{"formula": "NdMnOTe2", "sg": "C2/m", "xc": "PBEsol", "average distance from the Nd site to its 3 nearest neighbors [Å]": 2.355}